DFT results

formula  symmetry  system  method  remark  result
tetragonal LaAuZnGa2  I-4m2, No. 119  on the lattice of LaCuZnGa2  LDA  -  density of states within about 0.2 eV of the Fermi level 0.335 states/eV per atom
trigonal Ta2WSiC4  P3m1, No. 156  -1.6% biaxial strain in the (0001) plane  LDA  -  density of states within about 0.2 eV of the Fermi level 0.497 states/eV per atom; energy relative to the unstrained cell 6.760 meV/atom; mean in-plane stress, positive in tension -5.528 GPa
MnIr2Al3  P4/mmm  -  PBEsol  -  density of states within about 0.2 eV of the Fermi level 0.448 states/eV per atom; spin polarisation near the Fermi level -72.96 %; shear modulus (Hill average) 115.0 GPa; Young's modulus (Hill average) 290.9 GPa; elastic constant C11 352.0 GPa; elastic constant C12 155.1 GPa
tetragonal Ni4Zn3Al  I4/mmm, No. 139  at 7.5 GPa  vdW-DF3-opt2  -  density of states within about 0.2 eV of the Fermi level 0.341 states/eV per atom
fluorite-type AuIn2  -  +1.6% uniaxial strain along [111]  PBEsol  -  density of states within about 0.2 eV of the Fermi level 0.347 states/eV per atom; mean Fermi velocity 11.41 10⁵ m/s; uniaxial stress, positive in tension 0.741 GPa
orthorhombic TaMoIr2  Cmmm, No. 65  -  AM05  -  density of states within about 0.2 eV of the Fermi level 0.756 states/eV per atom; mean Fermi velocity 5.309 10⁵ m/s
cubic ScAgCd2  Fm-3m, No. 225  +1.6% biaxial strain in the (111) plane  PBEsol  -  density of states within about 0.2 eV of the Fermi level 0.448 states/eV per atom; mean Fermi velocity 5.623 10⁵ m/s; energy relative to the unstrained cell 5.481 meV/atom; mean in-plane stress, positive in tension 2.820 GPa
VRe2  I4/mmm  -  HSE06  -  density of states within about 0.2 eV of the Fermi level 0.499 states/eV per atom; mean Fermi velocity 7.383 10⁵ m/s
Pt2CuAl4  P4/mmm  -  PBEsol+SOC  -  density of states within about 0.2 eV of the Fermi level 0.301 states/eV per atom
hexagonal PdNiAs  P-62m, No. 189  -  PBEsol  -  density of states within about 0.2 eV of the Fermi level 0.654 states/eV per atom
L12 VPd3  -  +0.75% uniaxial strain along [111]  r2SCAN+SOC  not the ground state  density of states within about 0.2 eV of the Fermi level 1.171 states/eV per atom; largest spin moment on one atom 1.640 μB; largest orbital moment on one atom, in size 0.024 μB
tetragonal Al4N2PAs  I-42m, No. 121  -  HLE17  -  density of states within about 0.2 eV of the Fermi level 0.108 states/eV per atom